Within DFT-PBEsol, Mg₃PAs in Cmme, No. 67 (uniaxial strain ∥ [001]: +1.2%) is found to have a maximum distance from Mg to its first-shell neighbors of 2.685 Å and an average strain perpendicular to the loading direction of -0.281 %.

Within DFT-PBE, ordered Mg₀.₁₂₅Zn₀.₈₇₅O in Pm, No. 6 (uniaxial strain ∥ [010]: -0.8%) is found to have a maximum distance from Mg to its first-shell neighbors of 1.995 Å and an average strain perpendicular to the loading direction of 0.277 %.

Mg2CdZnO4 in Pm (+1% biaxial strain in the (001) plane) was studied in DFT-PBEsol, where its maximum distance from Mg to its first-shell neighbors equals 2.018 Å and its ε⊥ (normal to the (001) plane) equals -1.097 %.

Within DFT-PBEsol, Mg₅ZnO₆ in C2/m, No. 12 ((001) biaxial strain, ε = +2.4%) is found to have a maximum distance from Mg to its first-shell neighbors of 2.162 Å and an ε⊥ (normal to the (001) plane) of -1.547 %.

Within rev-vdW-DF2, Mg₃GeO₄ in Cm, No. 8 (at p = 9 GPa) is found to have a maximum distance from Mg to its first-shell neighbors of 2.193 Å and a (V − V0)/V0 of -7.484 %.

Within DFT (LDA), MgCoO₂ in Pmmm, No. 47 ((100) biaxial strain, ε = -1%) is found to have a maximum distance from Mg to its first-shell neighbors of 2.057 Å and an ε⊥ (normal to the (100) plane) of 0.802 %.

Within DFT-PBEsol, MgZn5O6 in C222 is found to have a maximum distance from Mg to its first-shell neighbors of 1.966 Å.

α-anhydrous magnesium sulfate (uniaxial strain ∥ [010]: -1.5%) was studied in DFT-r2SCAN, where its maximum distance from Mg to its first-shell neighbors equals 2.135 Å and its average strain perpendicular to the loading direction equals 0.289 %.

Within DFT-r2SCAN, ordered Mg₀.₅Zn₀.₅O in Pmc2₁, No. 26 is found to have a maximum distance from Mg to its first-shell neighbors of 1.977 Å.

Within DFT-r2SCAN, MgHg₂ZnO₄ in Pmmm, No. 47 is found to have a maximum distance from Mg to its first-shell neighbors of 2.313 Å.

Within DFT-PBE, Mg₃N₂O₈ in P2₁/c, No. 14 (uniaxial strain ∥ [001]: -1%) is found to have a maximum distance from Mg to its first-shell neighbors of 2.166 Å and an average strain perpendicular to the loading direction of 0.198 %.

MgTiS₃ in P1, No. 1 was studied in DFT-r2SCAN, where its maximum distance from Mg to its first-shell neighbors equals 2.649 Å.

ordered Mg₀.₂₅Cd₀.₇₅S in Amm2, No. 38 (uniaxial strain ∥ [001]: -4.5%) was studied in DFT-PBE, where its maximum distance from Mg to its first-shell neighbors equals 2.485 Å and its average strain perpendicular to the loading direction equals 1.878 %.

Mg2ZnO3 in C2/m (-3% biaxial strain in the (001) plane) was studied in DFT-PBEsol, where its maximum distance from Mg to its first-shell neighbors equals 2.138 Å and its ε⊥ (normal to the (001) plane) equals 2.292 %.

Within DFT-PBEsol, MgZr2O5 in Cmcm (+0.75% biaxial strain in the (001) plane) is found to have a maximum distance from Mg to its first-shell neighbors of 2.252 Å and an ε⊥ (normal to the (001) plane) of -0.518 %.

MgCd₂STe₂ in Imm2, No. 44 ((100) biaxial strain, ε = +2%) was studied in DFT-PBE, where its maximum distance from Mg to its first-shell neighbors equals 2.829 Å and its ε⊥ (normal to the (100) plane) equals -1.630 %.